First-principles data

We ran MGGAC on rhombohedral F6MoNi (#148) and found that its highest spin moment of any atom is 1.786 μ_B.